* HfS2 (P21/c, #14): r2SCAN S-site bond distance averaged over the first neighbor shell 2.603 Å
* CdZn3W4S16 (P2, #3): PBEsol S-site bond distance averaged over the first neighbor shell 2.383 Å
* Ta2S5 (C2/c, #15): r2SCAN S-site bond distance averaged over the first neighbor shell 2.484 Å
* BaS3 (C2/m): r2SCAN S-site bond distance averaged over the first neighbor shell 2.417 Å